{"compound": "Sr5C2Te", "space_group": "Imm2", "method": "r2SCAN meta-GGA", "mean atomic volume [Å3/atom]": 38.2}